{"compound": "the reaction CH3OH* → CH3O* + H* on Ru(10-15) precovered with 1.2 dmpd per nm²", "system": "1.69 nm² cell, dmpd: 2,4-dimethylpentadienyl", "method": "rev-vdW-DF2", "TS O···H distance (bond cleavage) [angstrom]": 1.32, "ν‡ (magnitude of the imaginary frequency, fixed slab) [cm⁻¹]": 1264, "net Bader charge of the adsorbate at the transition state [e]": -0.32, "ZPE correction to the forward barrier [eV]": -0.21}